Simulation summary

When bis(ethylcyclopentadienyl)ruthenium adsorbed on a full inhibitor layer of butyltrihydroxysilane (bound by Si(nBu)(OH)3 → SiC4H11O3* + ½ H2; 5.1 per nm²) on bare Ru(0001) (1.57 nm² cell) is calculated with transition-state theory on rev-vdW-DF2//r2SCAN+rVV10 (remark: not checked against measurements; with estimated vibrations), the log10 k_des (k_des in s⁻¹) for desorption of the intact molecule at 150 °C is 12.5.